When Rh in an interstitial position in 4H-silicon carbide (P63mc) (spin magnetic moments of 1 and 0 μB in charge states 0 and -1, respectively) is calculated with HISS (remark: such values missed their lab check), the relaxation energy (charge 0, from the geometry of charge -1) is 0.83 eV, the Huang Rhys factor (charge 0, from the geometry of charge -1) is 29, the effective phonon energy (charge 0, along the 0/-1 configuration coordinate) is 26 meV, the relaxation energy (charge -1, from the geometry of charge 0) is 0.68 eV, the Huang Rhys factor (charge -1, from the geometry of charge 0) is 19 and the effective phonon energy (charge -1, along the 0/-1 configuration coordinate) is 32 meV.
We ran r2SCAN ΔSCF on r2SCAN+rVV10 geometries on a surface Zn atom (bonded to 3 F and O, and to Cl of the adsorbate; 1.4 Å below the adsorbate-free surface's top heavy atom; Zn-F 1.93 to 2.13 Å, Zn-O 2.05 Å, Zn-adsorbate Cl 2.30 Å) beside reacted HfCl4 (split into Cl3Hf (on F, O and Zn) and Cl (on Zn)) on fluorinated wurtzite ZnO(10-10), with 11.9 F per nm² (0.75 nm⁻² coverage) (remark: its lab check passed, but had no case like this; the surface is metastable, as it has a lower form; its calibration, in a metal, may not carry over; other products may be lower) and found that its core-level Zn 2p3/2 binding energy (from the vacuum level of the adsorbate-free surface, calibrated to one measured line) is 1028.98 eV.